Relaxed structures from a DFT study of these cases:
- Sn on Zn's site with added H near the interface of amorphous Al2O3 on ZnO(11-20)
- Sn on Zn's site near the interface of amorphous Al2O3 on ZnO(11-20)

They can include metastable forms and reference structures, such as a clean host or a free molecule. Learned potentials proposed many of the starting structures, and made any amorphous part.

A periodic cell (Al50O139SnZn63, charge +2), relaxed in r2SCAN:
253
Lattice="11.2082 0 0 0 10.4233 0 0 0 24.4161" pbc="T T T"
Zn 7.523 2.696 0.239
O 3.932 7.158 0.511
O 9.65 1.732 0.586
Zn 3.815 5.158 0.616
O 7.554 10.048 0.6
Zn 9.542 10.2 0.586
O 7.542 4.593 0.717
O 3.766 2.08 0.848
Zn 1.846 2.614 0.782
O 1.855 4.62 0.758
O 9.458 7.277 0.843
Zn 1.984 7.914 0.764
Zn 7.625 7.929 0.819
O 1.991 9.812 0.809
Zn 3.736 0.074 0.92
Zn 9.295 5.245 0.93
O 6.696 2.079 2.203
Zn 10.319 2.524 2.242
Zn 6.617 5.203 2.248
Zn 4.809 7.804 2.237
Zn 6.714 0.129 2.293
O 4.709 4.65 2.297
O 4.863 9.793 2.336
O 10.37 9.77 2.347
Zn 1.014 10.406 2.335
O 1.013 1.968 2.385
Zn 4.861 2.685 2.39
O 10.391 4.518 2.376
O 1.108 7.178 2.426
O 6.662 7.199 2.355
Zn 10.466 7.814 2.422
Zn 1.018 5.226 2.459
Zn 7.589 2.629 3.843
O 9.445 1.964 3.925
O 7.56 4.598 3.93
Zn 3.848 5.235 3.946
O 3.889 7.211 3.902
O 7.593 9.79 3.903
Zn 3.884 10.412 3.923
Zn 9.456 10.412 3.941
O 3.878 1.972 3.958
Zn 2.001 2.578 3.957
O 2.002 4.556 4.011
Zn 9.434 5.171 3.978
O 9.464 7.151 3.995
Zn 2.026 7.844 4.002
Zn 7.602 7.805 3.951
O 2.012 9.812 3.985
O 6.678 1.97 5.52
Zn 4.82 2.611 5.544
Zn 10.395 2.576 5.519
Zn 6.663 5.2 5.538
Zn 4.819 7.802 5.518
Zn 6.689 10.418 5.513
O 1.059 1.956 5.59
O 4.787 4.585 5.576
O 10.401 4.55 5.594
Zn 1.05 5.195 5.595
O 1.074 7.172 5.614
O 6.673 7.176 5.593
Zn 10.407 7.786 5.577
O 4.823 9.779 5.553
O 10.397 9.766 5.58
Zn 1.045 10.406 5.56
Zn 3.844 0.012 7.069
Zn 7.622 2.569 7.12
O 7.604 9.754 7.15
O 9.482 1.929 7.172
O 3.881 1.972 7.197
Zn 2.007 2.606 7.155
O 7.6 4.543 7.162
O 2.005 4.572 7.224
Zn 3.864 5.199 7.182
Zn 9.473 5.159 7.206
O 9.477 7.139 7.206
O 3.884 7.182 7.174
Zn 2.01 7.795 7.201
Zn 7.621 7.776 7.184
O 2.009 9.776 7.202
Zn 9.474 10.376 7.192
Zn 4.878 2.633 8.73
Zn 1.01 10.412 8.739
O 6.688 1.913 8.782
O 1.11 1.95 8.815
Zn 10.418 2.548 8.761
O 10.421 4.517 8.835
O 4.798 4.579 8.843
Zn 1.06 5.174 8.823
Zn 6.691 5.182 8.758
O 1.083 7.16 8.847
Zn 4.84 7.716 8.765
Zn 10.408 7.757 8.795
O 10.412 9.735 8.84
O 4.783 9.787 8.767
Zn 6.769 10.367 8.78
O 6.7 7.163 8.859
O 7.63 4.502 10.328
O 9.515 1.836 10.382
O 3.946 1.931 10.443
Zn 7.668 2.534 10.355
Zn 2.022 2.67 10.361
O 9.525 7.083 10.418
O 3.916 7.18 10.425
Zn 2.019 7.667 10.441
O 2.004 9.736 10.393
O 7.672 9.7 10.368
O 2.012 4.614 10.474
Zn 9.505 5.093 10.484
Zn 3.906 5.175 10.489
Zn 7.66 7.734 10.473
Zn 9.538 10.27 10.529
Sn 3.879 10.359 10.45
O 5.062 9.602 11.761
Zn 10.518 2.401 11.933
O 1.214 1.81 11.975
Zn 6.79 5.074 12.021
O 6.769 1.855 12.055
O 10.513 4.361 12.069
O 4.878 4.544 12.136
Zn 10.421 7.623 12.071
Zn 4.898 7.689 12.1
Zn 6.838 10.268 12.107
Zn 1.107 5.169 12.234
O 6.743 7.053 12.244
O 1.2 7.22 12.222
O 10.472 9.603 12.195
Zn 1.09 10.259 12.244
Zn 4.911 2.547 12.261
O 8.023 4.133 13.13
O 9.233 6.513 13.209
O 8.04 9.269 13.221
O 2.68 9.478 13.158
O 2.469 4.208 13.285
O 9.328 1.532 13.401
O 3.597 1.644 13.376
Al 2.062 2.5 13.426
Al 7.782 2.453 13.438
O 3.743 6.817 13.405
Al 2.299 7.808 13.545
Al 7.856 7.552 13.585
Al 9.668 4.829 13.656
Al 3.961 5.066 13.698
Al 9.583 9.945 13.927
Al 3.746 0.077 14.196
O 0.247 5.535 14.342
O 0.634 2.862 14.354
O 5.392 10.093 14.489
O 11.17 0.27 14.56
O 6.807 1.991 14.808
Al 10.425 1.962 14.831
O 9.973 8.352 14.828
O 4.91 4.147 14.854
O 9.549 3.684 15.066
O 1.398 8.141 15.07
Al 11.177 7.066 15.15
O 7.537 7.342 15.329
Al 6.767 0.259 15.377
Al 1.295 4.305 15.37
O 8.56 10.396 15.504
O 2.598 0.288 15.627
O 2.809 5.519 15.612
Al 1.01 9.851 15.71
O 2.462 3.003 16.017
Al 6.189 3.212 15.952
O 6.867 4.864 16.25
Al 3.804 4.11 16.306
O 4.983 7.701 16.309
Al 8.998 7.805 16.274
Al 6.334 6.542 16.426
O 10.169 1.803 16.585
O 10.319 6.664 16.627
Al 9.947 3.556 16.804
Al 3.19 1.539 16.936
O 4.71 2.626 16.917
O 0.32 4.382 16.875
Al 3.467 6.725 16.965
O 6.345 0.067 17.067
Al 9.456 0.187 17.094
O 11.141 9.751 17.188
O 7.322 2.754 17.338
O 4.538 5.345 17.479
Al 5.039 9.114 17.645
O 1.752 6.777 17.692
O 8.749 8.812 17.676
O 3.918 0.043 17.845
Al 7.429 4.589 17.925
Al 0.179 5.901 17.992
O 7.223 6.605 17.991
Al 7.03 1.273 18.228
O 9.195 4.451 18.155
O 3.89 7.871 18.398
O 2.137 1.561 18.456
O 8.681 0.745 18.614
O 2.796 4.121 18.894
Al 7.614 8.107 18.877
Al 11.116 9.03 18.856
Al 1.327 3.036 19.125
Al 4.508 4.506 19.077
O 10.702 7.304 19.113
Al 2.367 7.622 19.134
O 6.155 9.105 19.144
Al 2.837 0.112 19.224
O 6.266 4.173 19.231
O 10.861 2.387 19.345
O 1.644 9.216 19.289
O 0.4 4.745 19.407
Al 9.975 3.952 19.753
O 6.288 1.48 19.91
Al 9.689 1.263 20.093
O 10.395 9.95 20.177
O 8.647 2.781 20.307
Al 6.975 3.137 20.53
O 2.182 6.627 20.484
O 8.172 7.739 20.495
Al 5.742 10.26 20.456
Al 9.812 6.963 20.644
Al 2.323 4.793 20.695
O 3.934 10.292 20.659
O 4.19 4.731 20.812
O 1.755 3.031 20.892
O 9.486 5.236 20.908
O 6.88 4.385 21.81
O 11.042 7.653 21.761
O 6.657 9.652 21.839
O 1.387 0.145 22.016
O 10.142 1.163 21.965
Al 10.881 9.908 21.953
Al 5.291 5.081 22.128
O 5.463 6.842 22.139
Al 1.607 7.095 22.142
Al 7.108 7.783 22.117
Al 1.643 1.95 22.219
Al 3.143 10.103 22.342
O 1.826 5.273 22.377
Al 8.655 4.94 22.504
O 2.937 8.265 22.531
O 3.301 1.565 22.725
O 8.482 6.789 22.782
O 8.784 3.295 23.103
Al 10.112 2.253 23.369
Al 4.58 7.915 23.404
O 10.158 9.219 23.444
O 0.668 2.737 23.511
O 4.629 4.167 23.518
O 6.123 1.568 23.635
O 10.295 5.317 23.6
Al 10.216 7.363 23.557
O 4.518 9.802 23.576
Al 6.362 10.157 23.608
Al 4.551 2.389 23.676
Al 0.837 5.095 23.783
O 6.39 8.242 23.808
O 0.865 6.992 23.915

A periodic cell (Al50O139SnZn63), relaxed in r2SCAN:
253
Lattice="11.2082 0 0 0 10.4233 0 0 0 24.4161" pbc="T T T"
Zn 7.52 2.704 0.257
O 3.925 7.164 0.508
O 9.637 1.736 0.589
Zn 3.804 5.165 0.615
O 7.542 10.059 0.605
Zn 9.533 10.205 0.602
O 7.528 4.625 0.673
Zn 1.843 2.623 0.79
O 1.847 4.627 0.753
O 9.45 7.292 0.846
Zn 1.982 7.924 0.775
Zn 7.617 7.945 0.825
O 1.982 9.824 0.801
O 3.763 2.085 0.851
Zn 9.281 5.261 0.944
Zn 3.727 0.083 0.953
O 6.705 2.084 2.181
Zn 6.617 5.201 2.237
Zn 4.811 7.808 2.239
Zn 6.712 0.131 2.318
Zn 10.32 2.517 2.252
O 4.715 4.641 2.264
O 6.662 7.199 2.347
O 4.861 9.794 2.346
O 10.364 9.771 2.349
O 1.011 1.961 2.377
Zn 4.865 2.679 2.403
O 10.385 4.514 2.356
O 1.103 7.176 2.415
Zn 10.463 7.818 2.434
Zn 1.013 10.4 2.351
Zn 1.007 5.226 2.464
O 3.882 1.94 3.935
O 9.445 1.947 3.913
Zn 7.588 2.612 3.854
O 7.563 4.583 3.892
Zn 3.849 5.216 3.921
O 3.885 7.191 3.867
O 7.589 9.773 3.907
Zn 2.01 2.552 3.964
O 2.006 4.53 3.976
Zn 9.431 5.153 3.981
O 9.462 7.133 3.981
Zn 2.027 7.823 4.008
Zn 7.601 7.788 3.961
O 2.007 9.79 3.976
Zn 3.885 10.384 3.974
Zn 9.453 10.397 3.969
O 6.686 1.922 5.491
Zn 10.405 2.537 5.527
O 4.8 4.509 5.48
Zn 6.658 5.152 5.532
Zn 4.825 7.77 5.502
O 1.066 1.916 5.567
Zn 4.819 2.535 5.565
O 10.415 4.514 5.555
Zn 1.065 5.144 5.589
O 1.066 7.121 5.577
O 6.68 7.135 5.579
Zn 10.411 7.758 5.582
O 4.822 9.739 5.573
O 10.396 9.735 5.579
Zn 1.055 10.367 5.592
Zn 6.691 10.37 5.56
O 9.48 1.873 7.137
Zn 7.614 2.503 7.126
O 7.643 4.476 7.088
Zn 3.874 5.096 7.115
O 3.863 7.08 7.07
O 3.901 1.848 7.172
Zn 2.041 2.496 7.17
O 2.008 4.474 7.179
Zn 9.483 5.124 7.179
O 9.476 7.104 7.184
Zn 2.019 7.733 7.181
Zn 7.615 7.749 7.194
O 2.016 9.703 7.181
O 7.601 9.72 7.185
Zn 3.891 10.298 7.215
Zn 9.478 10.326 7.232
O 4.924 4.501 8.619
Zn 10.421 2.482 8.736
Zn 6.755 5.09 8.728
Zn 4.841 7.453 8.705
O 1.078 1.844 8.765
O 6.718 1.835 8.761
Zn 4.873 2.503 8.762
O 10.394 4.455 8.785
Zn 1.042 5.102 8.768
O 1.059 7.09 8.774
O 6.752 7.076 8.844
Zn 10.411 7.725 8.783
O 4.793 9.525 8.801
O 10.455 9.694 8.84
Zn 1.122 10.296 8.819
Zn 6.666 10.282 8.851
O 3.84 6.677 10.228
Zn 7.687 2.479 10.339
Zn 1.947 2.596 10.321
O 7.704 4.463 10.306
O 9.556 1.794 10.365
O 3.846 2.66 10.379
Zn 3.863 4.7 10.362
O 9.572 7.053 10.425
Zn 2.031 7.435 10.399
O 2.069 9.584 10.409
O 7.694 9.64 10.39
O 1.795 4.595 10.471
Zn 9.567 5.06 10.474
Zn 7.683 7.684 10.464
Zn 9.552 10.236 10.518
Sn 4.113 9.451 10.8
O 5.163 0.518 11.399
Zn 10.497 2.392 11.936
Zn 4.869 7.27 11.889
O 1.18 1.788 11.983
Zn 4.896 2.349 12.042
Zn 6.841 4.985 11.989
O 7.002 2.016 12.108
O 10.483 4.353 12.118
O 4.964 4.535 12.142
Zn 10.469 7.654 12.061
Zn 1.178 10.224 12.116
Zn 6.861 10.394 12.097
Zn 1.099 5.17 12.23
O 6.78 7.011 12.214
O 10.508 9.63 12.211
O 1.243 7.226 12.251
O 9.289 6.595 13.244
O 8.033 9.319 13.223
O 2.76 9.495 13.178
O 2.474 4.243 13.29
O 8.026 4.269 13.281
Al 2.055 2.535 13.37
O 3.78 6.751 13.436
O 9.377 1.568 13.464
O 3.582 1.732 13.484
Al 7.861 2.564 13.533
Al 7.85 7.585 13.549
Al 4.039 4.983 13.609
Al 2.38 7.808 13.55
Al 9.692 4.892 13.697
Al 9.61 9.992 13.916
Al 3.75 0.155 14.224
O 0.689 2.887 14.396
O 0.241 5.545 14.377
O 5.404 10.132 14.453
O 11.19 0.299 14.611
O 10.022 8.417 14.846
O 6.839 2.033 14.858
Al 10.486 1.985 14.864
O 4.882 4.184 14.921
O 9.576 3.695 15.092
Al 11.197 7.101 15.138
O 1.441 8.153 15.071
O 7.553 7.386 15.32
Al 6.776 0.287 15.354
Al 1.299 4.328 15.417
O 8.562 10.398 15.526
O 2.62 0.29 15.691
O 2.74 5.542 15.727
Al 1.031 9.856 15.719
Al 6.165 3.249 15.968
O 2.433 3.037 16.15
Al 9.02 7.873 16.248
Al 3.777 4.151 16.348
O 6.861 4.901 16.267
O 4.983 7.728 16.335
Al 6.35 6.586 16.412
O 10.174 1.826 16.619
O 10.328 6.714 16.626
Al 9.927 3.575 16.828
O 0.293 4.406 16.919
Al 3.184 1.572 16.978
O 4.708 2.664 16.975
Al 3.444 6.745 16.989
O 6.336 0.088 17.054
Al 9.464 0.212 17.098
O 11.151 9.768 17.211
O 7.313 2.797 17.369
O 4.521 5.379 17.529
Al 5.035 9.145 17.647
O 1.725 6.825 17.742
O 8.757 8.829 17.69
O 3.939 0.086 17.904
Al 7.41 4.63 17.942
Al 0.16 5.931 18.002
O 7.204 6.63 18.006
Al 7.015 1.296 18.217
O 9.178 4.484 18.182
O 3.874 7.917 18.413
O 2.127 1.571 18.508
O 8.666 0.765 18.619
O 2.775 4.145 18.932
Al 7.612 8.128 18.876
Al 11.106 9.041 18.864
Al 1.311 3.057 19.132
Al 4.494 4.516 19.094
O 10.674 7.32 19.135
O 6.157 9.131 19.148
Al 2.363 7.653 19.164
Al 2.831 0.126 19.255
O 6.257 4.206 19.26
O 1.629 9.238 19.336
O 10.845 2.412 19.358
O 0.388 4.776 19.442
Al 9.962 3.977 19.769
O 6.28 1.5 19.916
Al 9.675 1.28 20.092
O 10.38 9.965 20.185
O 8.639 2.797 20.327
Al 6.967 3.153 20.534
O 2.188 6.65 20.509
O 8.154 7.756 20.504
Al 5.734 10.28 20.457
Al 2.3 4.809 20.7
Al 9.791 6.976 20.659
O 3.931 10.301 20.69
O 4.175 4.739 20.832
O 1.728 3.046 20.91
O 9.463 5.252 20.93
O 6.871 4.394 21.828
O 11.029 7.668 21.772
O 6.646 9.669 21.846
O 1.375 0.155 22.032
O 10.132 1.174 21.971
Al 10.868 9.92 21.956
Al 5.281 5.091 22.136
O 5.452 6.854 22.145
Al 7.096 7.801 22.119
Al 1.627 1.96 22.228
Al 1.595 7.111 22.156
O 1.804 5.287 22.385
Al 3.133 10.117 22.364
Al 8.635 4.951 22.528
O 2.926 8.28 22.548
O 3.286 1.578 22.734
O 8.471 6.809 22.789
O 8.779 3.302 23.112
Al 10.102 2.258 23.378
Al 4.571 7.929 23.411
O 10.143 9.234 23.448
O 0.655 2.739 23.523
O 4.617 4.173 23.52
O 6.114 1.58 23.629
O 10.282 5.334 23.607
Al 10.204 7.378 23.565
O 4.509 9.815 23.592
Al 6.351 10.171 23.616
Al 4.542 2.398 23.682
Al 0.821 5.113 23.793
O 6.38 8.255 23.81
O 0.854 7.008 23.923

A periodic cell (Al50O139SnZn63, charge +2), relaxed in HSE06:
253
Lattice="11.2082 0 0 0 10.4233 0 0 0 24.4161" pbc="T T T"
Zn 7.539 2.692 0.224
O 3.946 7.153 0.496
O 9.649 1.735 0.568
Zn 3.833 5.148 0.599
O 7.553 10.031 0.591
Zn 9.543 10.2 0.571
O 1.859 4.623 0.739
O 7.562 4.578 0.726
O 3.772 2.076 0.828
Zn 1.849 2.612 0.763
O 9.468 7.277 0.819
Zn 1.999 7.912 0.757
Zn 7.627 7.914 0.804
O 2.005 9.806 0.816
Zn 3.749 0.067 0.9
Zn 9.313 5.242 0.902
O 6.693 2.069 2.218
Zn 10.327 2.522 2.236
Zn 4.821 7.799 2.235
Zn 6.713 0.121 2.286
O 4.715 4.645 2.29
Zn 6.629 5.189 2.251
O 6.673 7.191 2.347
O 4.86 9.79 2.332
O 10.374 9.771 2.336
Zn 1.022 10.405 2.332
O 1.022 1.971 2.375
Zn 4.858 2.675 2.38
O 10.394 4.521 2.365
Zn 1.023 5.222 2.447
O 1.113 7.176 2.417
Zn 10.468 7.814 2.407
O 9.455 1.963 3.923
Zn 7.594 2.622 3.851
O 7.568 4.594 3.94
Zn 3.855 5.23 3.942
O 3.896 7.208 3.903
Zn 7.607 7.8 3.949
O 7.596 9.788 3.905
Zn 3.888 10.407 3.926
Zn 9.461 10.408 3.935
O 3.881 1.97 3.958
Zn 2.002 2.577 3.956
O 2.004 4.558 4.006
Zn 9.442 5.169 3.973
O 9.474 7.152 3.988
Zn 2.03 7.838 3.995
O 2.014 9.809 3.988
O 6.683 1.968 5.534
Zn 4.823 2.606 5.547
Zn 10.399 2.573 5.524
Zn 6.668 5.196 5.547
Zn 4.823 7.798 5.526
Zn 6.693 10.413 5.519
O 1.066 1.957 5.595
O 4.789 4.584 5.582
O 10.405 4.551 5.597
Zn 1.058 5.191 5.598
O 1.082 7.172 5.616
O 6.68 7.176 5.596
Zn 10.412 7.783 5.578
O 4.823 9.778 5.564
O 10.401 9.767 5.582
Zn 1.051 10.404 5.565
Zn 3.85 0.008 7.087
Zn 7.626 2.569 7.135
O 9.489 1.931 7.183
O 3.887 1.972 7.209
Zn 2.011 2.602 7.168
O 7.603 4.546 7.178
O 2.007 4.571 7.233
Zn 3.869 5.194 7.193
Zn 9.479 5.16 7.21
O 9.486 7.143 7.214
O 3.891 7.181 7.188
Zn 2.015 7.791 7.208
Zn 7.625 7.775 7.192
O 2.012 9.776 7.213
O 7.607 9.756 7.164
Zn 9.48 10.375 7.197
Zn 4.879 2.627 8.749
O 6.694 1.918 8.804
O 1.116 1.952 8.832
Zn 10.421 2.549 8.777
O 10.422 4.521 8.847
Zn 1.068 5.171 8.839
Zn 6.694 5.179 8.777
Zn 4.842 7.713 8.784
Zn 10.415 7.757 8.807
O 4.781 9.792 8.799
Zn 1.021 10.411 8.755
Zn 6.774 10.371 8.793
O 4.799 4.576 8.862
O 1.092 7.16 8.863
O 6.704 7.165 8.87
O 10.42 9.739 8.852
O 9.521 1.846 10.404
Zn 7.669 2.539 10.385
Zn 2.025 2.658 10.39
O 7.623 4.509 10.357
O 9.527 7.09 10.434
O 3.924 7.181 10.448
O 2.026 9.743 10.412
O 7.671 9.706 10.387
O 3.95 1.916 10.464
O 2.016 4.605 10.494
Zn 9.501 5.098 10.494
Zn 3.908 5.173 10.514
Zn 2.03 7.671 10.457
Zn 7.661 7.737 10.488
Zn 9.538 10.278 10.537
Sn 3.889 10.359 10.476
O 5.055 9.608 11.789
O 1.215 1.814 12.007
Zn 10.517 2.408 11.964
O 6.771 1.864 12.088
O 10.51 4.367 12.083
Zn 6.782 5.077 12.054
Zn 10.419 7.629 12.089
Zn 4.9 7.688 12.132
Zn 6.838 10.273 12.123
O 4.865 4.55 12.175
O 1.199 7.221 12.233
O 10.467 9.609 12.211
Zn 4.911 2.554 12.306
Zn 1.109 5.164 12.251
O 6.75 7.058 12.269
Zn 1.087 10.264 12.27
O 8.025 4.136 13.149
O 9.241 6.516 13.236
O 8.035 9.271 13.245
O 2.674 9.474 13.183
O 2.455 4.205 13.331
O 9.323 1.534 13.419
O 3.589 1.637 13.397
O 3.731 6.819 13.425
Al 2.06 2.493 13.468
Al 7.785 2.461 13.47
Al 7.865 7.555 13.609
Al 2.288 7.806 13.56
Al 9.67 4.828 13.669
Al 3.942 5.072 13.745
Al 9.575 9.947 13.945
Al 3.737 0.074 14.218
O 0.62 2.86 14.368
O 0.248 5.54 14.351
O 5.379 10.103 14.526
O 11.161 0.271 14.572
O 6.8 1.995 14.829
Al 10.416 1.959 14.846
O 9.964 8.356 14.848
O 4.907 4.141 14.876
O 9.546 3.681 15.074
O 1.382 8.141 15.075
Al 11.165 7.067 15.156
O 7.54 7.334 15.347
Al 6.762 0.267 15.397
Al 1.3 4.309 15.359
O 8.555 10.406 15.517
O 2.581 0.289 15.638
O 2.826 5.519 15.614
Al 0.999 9.848 15.716
O 2.465 3 16.006
Al 6.177 3.21 15.974
Al 3.8 4.107 16.323
O 6.863 4.858 16.264
O 4.996 7.692 16.325
Al 8.996 7.8 16.292
Al 6.341 6.535 16.445
O 10.169 1.807 16.596
O 10.318 6.662 16.633
Al 9.965 3.56 16.803
Al 3.185 1.538 16.942
O 4.698 2.631 16.941
O 0.33 4.389 16.865
Al 3.48 6.723 16.973
O 6.35 0.065 17.084
Al 9.458 0.189 17.098
O 11.136 9.752 17.191
O 7.311 2.748 17.35
O 4.54 5.343 17.491
Al 5.041 9.113 17.649
O 1.76 6.772 17.684
O 8.752 8.81 17.686
O 3.919 0.041 17.836
Al 7.435 4.574 17.93
Al 0.19 5.898 17.988
O 7.237 6.599 17.998
O 9.199 4.439 18.148
Al 7.04 1.267 18.239
O 3.883 7.877 18.394
O 2.146 1.559 18.464
O 8.69 0.743 18.618
O 2.803 4.115 18.898
Al 7.616 8.102 18.879
Al 11.115 9.028 18.854
Al 1.336 3.034 19.136
Al 4.515 4.492 19.077
O 10.714 7.302 19.111
Al 2.36 7.619 19.124
O 6.156 9.094 19.143
Al 2.843 0.102 19.215
O 6.271 4.165 19.235
O 10.873 2.385 19.349
O 1.645 9.213 19.277
O 0.405 4.737 19.393
Al 9.984 3.947 19.741
O 6.302 1.471 19.916
Al 9.702 1.262 20.09
O 10.403 9.949 20.174
O 8.659 2.778 20.299
Al 6.989 3.129 20.523
O 2.186 6.622 20.472
O 8.179 7.735 20.49
Al 5.748 10.252 20.451
Al 9.818 6.961 20.638
O 3.942 10.286 20.644
Al 2.34 4.792 20.694
O 4.201 4.728 20.806
O 1.764 3.035 20.897
O 9.495 5.235 20.889
O 11.05 7.65 21.749
O 6.894 4.372 21.802
O 6.661 9.641 21.829
Al 10.89 9.909 21.943
O 1.4 0.136 22
O 10.152 1.16 21.954
Al 5.306 5.069 22.117
O 5.476 6.827 22.134
Al 1.616 7.099 22.125
Al 7.114 7.774 22.106
Al 1.654 1.935 22.208
Al 3.156 10.095 22.325
O 1.841 5.282 22.37
Al 8.673 4.938 22.481
O 2.953 8.26 22.512
O 3.314 1.55 22.708
O 8.494 6.78 22.763
O 8.811 3.303 23.089
Al 10.128 2.251 23.357
Al 4.591 7.907 23.388
O 10.168 9.219 23.427
O 0.683 2.697 23.504
O 4.644 4.15 23.502
Al 10.226 7.366 23.538
O 6.132 1.555 23.629
O 10.318 5.324 23.58
O 4.528 9.792 23.56
Al 6.37 10.144 23.596
Al 4.561 2.374 23.661
Al 0.855 5.131 23.774
O 6.399 8.234 23.788
O 0.878 7.007 23.896
